First-principles data

At the PET-OMat-S+D3(BJ) (machine-learned potential) level, TiSn<sub>2</sub>S<sub>3</sub>Se<sub>3</sub> (R3, no. 146) shows a minimum optical phonon frequency ω<sub>min</sub> at the Γ point (imaginary modes negative) of 52.88 cm^-1. According to MACE-MPA-0 (machine-learned potential), HoSb<sub>2</sub>O<sub>4</sub>I (P4/mmm, no. 123) has a Hill-averaged shear modulus G<sub>H</sub> of 37.84 GPa, a Young's modulus E in the Hill approximation of 98.89 GPa, a single-crystal elastic constant C11 of 178.2 GPa, a single-crystal elastic constant C12 of 95.50 GPa, a single-crystal elastic constant C13 of 50.71 GPa and a single-crystal elastic constant C33 of 89.19 GPa. According to r2SCAN+D3(BJ)-ATM, ScVO3 (Pnma) (+0.5% uniaxial strain along [010]) has a net spin moment of 0.40 μB/atom. According to PBEsol, Tm2PdPtBi2 (P-4m2) has a spin polarization around the Fermi energy of -87.97 % and a largest local magnetic moment (spin contribution) of 1.469 Bohr magnetons.